First-principles data

We ran DFT-PBEsol on zincblende ZnS (+2.4% (001) biaxial strain, out-of-plane dimension fixed) and found that its mean distance to the nearest neighbour is 2.358 Å, its shortest distance from S to its first shell of neighbours is 2.358 Å and its longest distance from S to its first shell of neighbours is 2.358 Å.